Compound	Space group	Case	Theory	Remark	Surface energy per unit area [J/m2]
monoclinic BiSb	P2_1/m	(010) slab, 6.7 Å thick layer	DFT-PBE	-	0.39
β-Ga2O3	C2/m	(100) slab, 6.0 Å thick layer	RPBE	doubtful: it includes the strain energy of another functional's geometry	0.29
tetrataenite (FeNi)	-	(110) slab, 7.0 Å thick layer	DFT-PBEsol	-	2.79
monoclinic Ag2CO3	-	(001) slab, 9.8 Å thick layer	SevenNet-0 (machine-learned potential)	-	0.25
monoclinic TiAl	C2/m	(010) slab, 7.3 Å thick layer	PET-OMat-S (machine-learned potential)	-	1.84
monoclinic CoFe	P2_1/m	(010) slab, 9.9 Å thick layer	DFT-PBEsol	-	2.69
trigonal ordered ZnS0.5Te0.5	P3m1	(11-20) slab, 6.1 Å thick layer	PBEsol+D3(BJ)	doubtful: it includes the strain energy of another functional's geometry	0.53
hexagonal ZrNiAl	P-62m	(10-10) slab, 11.8 Å thick layer	PET-OMat-S (machine-learned potential)	-	1.96
tetragonal IrRu2NiGe2	P-4m2	(001) slab, 18.7 Å thick layer	DFT-PBEsol	doubtful: it includes the strain energy of another functional's geometry	1.80
KFe2As2	I4/mmm	(101) surface, 7.2 Å film	DFT-PBE	-	0.81
trigonal GaBSb2	P3m1	(11-20) slab, 6.0 Å thick layer	optB88-vdW	doubtful: it includes the strain energy of another functional's geometry	0.42
CaGa2	P63/mmc	(10-10) surface, 11.5 Å film	PET-OMat-S (machine-learned potential)	doubtful: the cells may differ in a second way, such as a distortion that only some of them made, so their differences needn't come from the stated change	0.98